Computed values

compound & space group & system & functional & result \\
\hline
Sn$_3$Ge$_2$Si$_7$ & #156 & silicon-site phosphorus (site 7 of 7), 1 out of 21 & r2SCAN & lattice constant a 4.095 Å; lattice constant c 19.87 Å; mean distance from the doped site to its 4 nearest neighbours 2.508 Å; change in volume per atom 0.222 % \\
Ta$_{16}$V$_2$N$_9$ & #8 & large pair separation & r2SCAN & lattice constant a 11.04 Å; lattice constant b 9.121 Å; lattice constant c 7.220 Å; shortest distance between the two V atoms 4.905 Å \\